DFT results

crystal & symmetry & system & functional & result \\
\hline
SrIr12B6 & R-3m & 193Ir Mössbauer spectrum & r2SCAN & mean IS (vs. metallic Ir) -0.34 mm/s \\
LaIn3Bi2 & C2/c, monoclinic & - & HSE06 & calculated band gap 0.00 eV \\
RbLi3S2 & C2/m & - & r2SCAN & calculated band gap 3.73 eV \\
Nb5RuPt4 & P4/mmm, tetragonal & - & r2SCAN & density of states at the Fermi level 0.76 per eV per atom \\
TlMn(BO3)2 & P-1, triclinic & - & r2SCAN+U shifted to the HSE06 gap & refractive index in the long-wavelength limit 2.03; high-frequency relative permittivity 4.12; optical constant n at 589 nm 2.10; Δn(λ → ∞) 0.279; birefringence Δn at 589 nm 0.332; constringence 17 \\
Ca2Pd3PtGa4 & P-4m2, tetragonal & - & r2SCAN & shear modulus 22.5 GPa; modulus of elasticity 62.7 GPa; lateral contraction ratio ν 0.39; density ρ 7.78 g/cc; bulk modulus of elasticity 95.3 GPa; AU 1.3 \\
vanadyl arsenate & P2_1/c, monoclinic & - & r2SCAN & stiffness coefficient c11 212 GPa; stiffness coefficient c12 7.9 GPa; stiffness coefficient c13 8.9 GPa; stiffness coefficient c22 39.2 GPa; stiffness coefficient c23 18.2 GPa; stiffness coefficient c33 203 GPa \\
Y2Ni2Cu & C2/c & - & r2SCAN & Ni–Ni nearest-neighbor distance 2.43 Å; closest Ni–Cu contact distance 2.50 Å; closest Y–Ni contact distance 2.82 Å \\
Mg3V2Si4O14 & C2/c & - & r2SCAN+U & ΔHf -2.92 eV per atom \\
PdAs3 & Im-3, cubic & - & r2SCAN & unscreened plasma frequency 3.18 eV; √⟨v_F²⟩ 3.72 ×10⁵ m/s; resistivity–mean free path product (ρλ) 19.9 ×10⁻¹⁶ Ω m² \\
In2ZrBr6 & P4/mnc & - & HSE06 & calculated smallest direct gap 2.93 eV; calculated E_gap with SO coupling 2.87 eV \\
KNa2PtO2 & Pnnm, orthorhombic & - & r2SCAN & ΔHf -1.15 eV per atom \\